Simulation summary

Calculations on Na₂V₂PO₈SF₃ (space group P4₂/m, No. 84) with r2SCAN+U yield a formation enthalpy of -2.52 eV/atom.
Calculations on SnFeNiMgSe₄ (space group Pmm2, No. 25) with HSE06+D3 yield a formation enthalpy of -0.72 eV/atom.
Calculations on MoO₂ (space group I4₁/amd, No. 141) with r2SCAN+U yield a formation enthalpy of -1.91 eV/atom. In the lab, MoO2 (P21/c) shows a formation enthalpy of -588.9 kJ/mol (298 K).
With r²SCAN, we obtain for Co₃Mg₃Sc₂ (space group P3̄m1, No. 164) a formation enthalpy of -0.13 eV/atom.
Calculations on GaCr₃Ti₃Ge₂ (space group P6̄, No. 174) with r²SCAN yield a formation enthalpy of -0.37 eV/atom.
With r²SCAN, we obtain for Rh₂BaSiS₆ (space group C2, No. 5) a formation enthalpy of -1.03 eV/atom.
Calculations on CuGe₂N₃ (space group Cmc2₁, No. 36) with r²SCAN yield a formation enthalpy of -0.02 eV/atom.
With r²SCAN, we obtain for CaSiN₂ (space group Cmce, No. 64) a formation enthalpy of -1.38 eV/atom.
Calculations on SnTaRh₂ (space group I4/mmm, No. 139) with r²SCAN yield a formation enthalpy of -0.48 eV/atom.
With r²SCAN, we obtain for IrAl₂O₅ (space group Pnna, No. 52) a formation enthalpy of -2.23 eV/atom.
Calculations on PNO₅ (space group P2₁/m, No. 11) with r2SCAN+rVV10 yield a formation enthalpy of -1.17 eV/atom.
Calculations on Ta6IrAu (space group Pm-3) with r²SCAN yield a formation enthalpy of -0.30 eV/atom.
Calculations on Fe5SiB2 (space group I4/mcm) with r²SCAN yield a formation enthalpy of -0.27 eV/atom.
With HSE, we obtain for GeTcO₄ (space group I4₁md, No. 109) a formation enthalpy of -1.62 eV/atom.
Calculations on In₂Be₃O₄ (space group Cmm2, No. 35) with r²SCAN yield a formation enthalpy of -2.27 eV/atom.
With r2SCAN+rVV10, we obtain for PtCuAgS₂ (space group P2₁/m, No. 11) a formation enthalpy of -0.21 eV/atom.